{"formula": "Co5Ge4Ni2", "sg": "No. 156", "case": "Pt-on-Co substitution (next to 7 Co, 6 Ge and 1 Ni), 1 in 15", "xc": "PBEsol", "ΔE_sub [eV]": -0.05}
{"formula": "P4Rh6Sc", "sg": "No. 174", "case": "Ru-on-Rh substitution (11-fold site), 1 in 18", "xc": "r2SCAN", "ΔE_sub [eV]": 0.23}
{"formula": "CdSe2Te2Zn3", "sg": "No. 156", "case": "Al-on-Cd substitution, 1 in 4", "xc": "r2SCAN", "ΔE_sub [eV]": 0.57}
{"formula": "CaLa5S8", "sg": "No. 82", "case": "Sr-on-La substitution (site 1 of 2), 1 in 10", "xc": "PET-OMat-S (machine-learned potential)", "ΔE_sub [eV]": -0.22}
{"formula": "CTi2", "sg": "No. 141", "case": "K-on-Ti substitution, 1 in 16", "xc": "PET-OMat-S (machine-learned potential)", "ΔE_sub [eV]": 5.82}
{"formula": "Te4O9", "sg": "R-3", "case": "Ir substituting for Te (6-fold site), 1 in 16", "xc": "r2SCAN", "remark": "doubtful: it includes the strain energy of another functional's geometry", "ΔE_sub [eV]": 2.02}
{"formula": "Ag12Ga3Sn", "sg": "No. 123", "case": "Li-on-Ga substitution (site 2 of 2), 1 in 6", "xc": "HSE06", "ΔE_sub [eV]": -0.66}
{"formula": "BaIn2S2Se2", "sg": "No. 66", "case": "N-on-S substitution, 1 in 8", "xc": "SCAN+rVV10", "remark": "doubtful: it includes the strain energy of another functional's geometry", "ΔE_sub [eV]": 3.74}
{"formula": "KYIn2Cl6", "sg": "R3", "case": "Tl substituting for In (site 2 of 2), 1 in 6", "xc": "HSE06", "ΔE_sub [eV]": -0.51}
{"formula": "zinc-blende InN", "case": "P-on-N substitution, 1 in 16", "xc": "PET-OMat-S (machine-learned potential)", "ΔE_sub [eV]": 0.37}
{"formula": "CHfRuW", "sg": "No. 187", "case": "Mo-on-W substitution, 1 in 8", "xc": "HSE06", "ΔE_sub [eV]": 0.03}
{"formula": "Al5Ga", "sg": "No. 164", "case": "In-on-Ga substitution, 1 in 4", "xc": "r2SCAN", "ΔE_sub [eV]": 0.54}